ScGe₃O₆H₃ (R3m, rhombohedral) | DFT-PBEsol | volume: 13.4 Å³ per atom
K₃Tl₂Br₅ (I4/mmm, tetragonal) | MACE-MPA-0 (machine-learned potential) | elastic constant C44: 2.88 GPa | Poisson's ratio (Hill average): 0.331 | longitudinal speed of sound in a polycrystal: 2.368 km/s | transverse speed of sound in a polycrystal: 1.189 km/s | elastic Debye temperature: 118.0 K
carbon diselenide (Cmce, orthorhombic), at p = 0.5 GPa | HSE06+D3 | computed smallest direct gap: 3.010 eV | shear modulus (Hill average): 2.45 GPa | Young's modulus (Hill average): 6.54 GPa | Poisson's ratio (Hill average): 0.333
Ti₈Mn₃Ag (P4/mmm, tetragonal) | DFT-PBEsol | elastic constant C33: 196.6 GPa | elastic constant C44: 2.38 GPa | Poisson's ratio (Hill average): 0.428
Pt₄CoCuAl₆ (I4/mmm, tetragonal), (001) in-plane biaxial strain of -0.5% | DFT (r2SCAN) | strain normal to the (001) plane: 0.777 %
AgInGa₅ (P4/mmm, tetragonal), +2.4% (110) biaxial strain, out-of-plane dimension fixed | hybrid DFT (HSE06) | density of states within about 0.2 eV of the Fermi level: 0.254 states/eV per atom | mean in-plane stress, positive in tension: 2.022 GPa
Al2GaN2As (I4mm) | DFT-PBEsol | volume: 12.5 Å³ per atom
Mo₂IrPt₅ (Amm2, orthorhombic), (001) in-plane biaxial strain of +1% | PET-OMat-S (machine-learned potential) | energy relative to the unstrained cell: 4.098 meV/atom | mean in-plane stress, positive in tension: 4.240 GPa